Task: estimate the rev-vdW-DF2 result for the reaction CH3CH2I* → C2H5* + I* on Ru(0001) precovered with 2.9 tmm per nm² (1.02 nm² cell, tmm: trimethylenemethane) (remark: this method missed its lab check on clean surfaces' barriers; it binds differently on the clean surface).
Answer: E$_{TS}$(covered) − E$_{TS}$(clean), both relative to the gas phase 1.84 eV

Task: estimate the optB88-vdW//rev-vdW-DF2 result for the reaction SiH3CH3* → CH3* + SiH3* on Si-terminated CoSi2(111) precovered with 0.7 iPr-dad per nm² (1.49 nm² cell, iPr-dad: 1,4-diisopropyl-1,4-diazabutadiene) (remark: the same calculation in rev-vdW-DF2 missed its lab check on clean surfaces' barriers; the clean surface's cell may differ in width).
Answer: E$_{TS}$(covered) − E$_{TS}$(clean), both relative to the gas phase 0.10 eV

Q: What does optB88-vdW//rev-vdW-DF2 give for the dissociation of adsorbed MoOCl$_{4}$ into adsorbed MoCl$_{4}$ and O on CO-precovered Mo(110) (5.3 CO per nm²) (1.12 nm² surface supercell) (remark: the same calculation in rev-vdW-DF2 missed its lab check on clean surfaces' barriers; the saddle has no imaginary mode on a rigid slab; the layer rearranges into a higher form than its reference, and a lower one may exist; further bonds break past the saddle; the top lies below the separated reactants or products)?
A: The E$_{TS}$(covered) − E$_{TS}$(clean), both relative to the gas phase is 0.64 eV.

Q: What does RPBE//rev-vdW-DF2 give for the reaction Al(N(CH3)2)3* → Al(N(CH3)2)2* + N(CH3)2* on Al-terminated θ-CuAl2(001) precovered with 3.3 (Cp) per nm² (1.83 nm² surface supercell) (remark: the surface itself rearranges; the layer rearranges into a higher form than its reference, and a lower one may exist; the search may have missed a lower arrangement of the layer; it binds differently on the clean surface)?
A: The E$_{TS}$(covered) − E$_{TS}$(clean), both relative to the gas phase is 3.40 eV.

Task: estimate the rev-vdW-DF2 result for TaCl$_{5}$(ads) → TaCl$_{4}$(ads) + Cl(ads) on Al$_{3}$Ta(110) (Al termination, H precoverage 17.2 nm⁻²) (1.4 nm² surface supercell) (remark: this method missed its lab check on clean surfaces' barriers; the surface itself rearranges; the search may have missed a lower arrangement of the layer; may include a further rebuilding of the surface; it binds differently on the clean surface).
Answer: E$_{TS}$(covered) − E$_{TS}$(clean), both relative to the gas phase 0.53 eV

Q: What does r2SCAN+rVV10//rev-vdW-DF2 give for the reaction Al(CH3CH(CH2)CH3)3* → Al(CH3CH(CH2)CH3)2* + CH3CH(CH2)CH3* on Al/Sc-terminated Al3Sc(111) precovered with 2.0 (MeCp) per nm² (2.03 nm² surface supercell) (remark: the same calculation in rev-vdW-DF2 missed its lab check on clean surfaces' barriers; the surface itself rearranges; it binds differently on the clean surface)?
A: The E$_{TS}$(covered) − E$_{TS}$(clean), both relative to the gas phase is 0.32 eV.

Q: What does optB88-vdW//rev-vdW-DF2 give for the reaction Ru(chd)(CO)3* → Ru(cyclo[CH2CHCHCHCHCH])(CO)3* + H* on Al-terminated RuAl(100) precovered with 1.9 CH3CH(CH2)CH3 per nm² (1.61 nm² cell, chd: 1,3-cyclohexadiene) (remark: the same calculation in rev-vdW-DF2 missed its lab check on clean surfaces' barriers; it binds differently on the clean surface)?
A: The E$_{TS}$(covered) − E$_{TS}$(clean), both relative to the gas phase is 0.18 eV.

Q: What does optB88-vdW//rev-vdW-DF2 give for the surface reaction SiHCl$_{3}$* → SiHCl$_{2}$* + Cl* on the (100) face of δ-Ni$_{2}$Si (lattice axes ordered b < a < c) with Ni termination and 22.9 preadsorbed Ni per nm² (1.05 nm² surface supercell) (remark: the same calculation in rev-vdW-DF2 missed its lab check on clean surfaces' barriers; the saddle is mainly another motion than the bond's breaking; it binds differently on the clean surface)?
A: The E$_{TS}$(covered) − E$_{TS}$(clean), both relative to the gas phase is 0.41 eV.

Task: estimate the rev-vdW-DF2 result for the surface reaction CH$_{3}$C(O)CHC(CH$_{2}$)O* → CH$_{3}$C(O)CHCCH$_{2}$* + O* over PtSi(011), Si-terminated, axes b < a < c, with a preadsorbed Si density of 15.8 per nm² (1.58 nm² surface supercell) (remark: this method missed its lab check on clean surfaces' barriers; the surface itself rearranges; the layer rearranges into a higher form than its reference, and a lower one may exist; the search may have missed a lower arrangement of the layer; the barrier may be too low, as DFT didn't follow the whole path; the clean surface was searched harder than the layer).
Answer: E$_{TS}$(covered) − E$_{TS}$(clean), both relative to the gas phase -0.25 eV

Task: estimate the optB88-vdW//rev-vdW-DF2 result for the reaction Ir(MeCp)(cod)* → Ir(cod)* + (MeCp)* on Ir(111) precovered with 5.6 NH per nm² (1.61 nm² cell, cod: 1,5-cyclooctadiene) (remark: the same calculation in rev-vdW-DF2 missed its lab check on clean surfaces' barriers; the layer has a lower arrangement that the search missed; the search may have missed a lower arrangement of the layer; DFT didn't follow the whole path; it binds differently on the clean surface; the clean surface's value is doubtful).
Answer: E$_{TS}$(covered) − E$_{TS}$(clean), both relative to the gas phase 1.11 eV

Task: estimate the optB88-vdW//rev-vdW-DF2 result for the reaction SiH3CH3* → CH3* + SiH3* on Si-terminated IrSi(011) (axes b < a < c) precovered with 5.1 F per nm² (1.57 nm² cell) (remark: the same calculation in rev-vdW-DF2 missed its lab check on clean surfaces' barriers; the barrier may be too high, as the path starts above the reactants' lowest state; the surface itself rearranges; the layer rearranges into a higher form than its reference, and a lower one may exist; the clean surface's value is doubtful).
Answer: E$_{TS}$(covered) − E$_{TS}$(clean), both relative to the gas phase 1.00 eV

Task: estimate the RPBE//rev-vdW-DF2 result for Cl loss from adsorbed SiCl$_{4}$ to give SiCl$_{3}$* and Cl* on the Co/Si termination of CoSi(100) after preadsorption of 3.4 CO/nm² (1.17 nm² surface supercell) (remark: DFT didn't follow the whole path).
Answer: E$_{TS}$(covered) − E$_{TS}$(clean), both relative to the gas phase -0.14 eV